Within PBEsol, a (10$\bar{1}$1)-oriented film of yttrium disilicide (YSi$_2$) (roughly 8 Å in thickness, outermost Si sites occupied by Ga) is found to have a DOS near E$_F$ (about ±0.2 eV) of 0.438 states/eV per atom.
Within HSE06, the (001) surface of AgCuSb (P4/nmm) (12.6 Å film) (remark: doubtful) is found to have a DOS near E$_F$ (about ±0.2 eV) of 0.390 states/eV per atom.
Within r2SCAN, the (100) face of TiVO$_4$ (Pmma) (5.7 Å thin film) is found to have a DOS near E$_F$ (about ±0.2 eV) of 0.188 states/eV per atom and a DOS spin polarization near E$_F$ of 96.90 %.
A (10$\bar{1}$0)-oriented film of Sc$_3$Ga (around 11 Å in thickness) was studied in HSE06, where its DOS near E$_F$ (about ±0.2 eV) equals 0.908 states/eV per atom.